Computed values

Q: What does RPBE on r²SCAN geometries give for Ru-site Mo in tetragonal Ru2Al3 (space group I4/mmm) (remark: not checked against measurements)?
A: The solution energy (against bulk Mo and bulk Ru) is 1.89 eV.

Q: What does r²SCAN on r²SCAN+rVV10 geometries give for the reaction Al-O + HCl → Al-Cl + H-O of one molecule with one Al-O bond in Zr2Al2O7 in the amorphous state (lowest among the bonds of this kind examined) (remark: the same calculation in r2SCAN+rVV10 missed its lab check on reaction energies; a learned potential made the glass; the search is unsure in glasses with a metal; the attacked bond doesn't fully break)?
A: The reaction energy (from the free gas and the empty glass, negative if favourable) is 0.27 eV.

Task: estimate the LAK + Landauer transport result for the Σ7(321)[-111] symmetric tilt GB of CsCl-type RuAl with Ni replacing Al (GB solute coverage = 1.0 atoms nm⁻²) (remark: the same calculation in r2SCAN missed its lab check on pure metals' clean boundaries; may not be converged).
Answer: specific resistance added to the clean boundary's 0.040 fΩ m², specific resistance 1.22 fΩ m², mean electron reflection probability 62.5 % and Landauer conductance per area 0.5114 ×10¹⁵ S/m²

Q: What does r²SCAN with a full core hole give for a hydroxyl's O at interstitial H (charge +1) in amorphous Ga-Zn oxide (Ga:Zn = 1:2) (remark: such values missed their lab check; a learned potential made the glass; most sites include a lasting rearrangement of the glass)?
A: The onset of the O K-edge absorption (where the cross-section reaches 0.25 Mb, with 1 eV broadening, calibrated to ZnO's measured peak, mean over the 3 sites where it's bonded to 2 Zn) is 533.43 eV, the onset of the O K-edge absorption (where the cross-section reaches 0.25 Mb, with 1 eV broadening, calibrated to ZnO's measured peak, mean over the 9 sites where it's bonded to 3 Zn) is 533.76 eV, the centroid of the O K-edge absorption (over 528 to 548 eV, with 1 eV broadening, calibrated to ZnO's measured peak, mean over 27 sites) is 539.48 eV, the centroid of the O K-edge absorption (over 528 to 548 eV, with 1 eV broadening, calibrated to ZnO's measured peak, lowest of 27 sites) is 538.66 eV, the centroid of the O K-edge absorption (over 528 to 548 eV, with 1 eV broadening, calibrated to ZnO's measured peak, highest of 27 sites) is 540.01 eV and the scatter (1σ) of the centroid of the O K-edge absorption (over 27 sites) is 0.29 eV.